ordered Sn0.5Si0.5Se2 (I-4)
functional: HSE06
computed VBM–CBM gap: 2.6 eV

wurtz-stannite Cu2CdSiS4, -0.75% uniaxial strain parallel to [010]
functional: GLLB-SC
computed VBM–CBM gap: 2.6 eV
measured: unstrained Cu2CdSiS4 (wurtz-stannite, Pmn21): band gap 2.45 eV (300 K, indirect)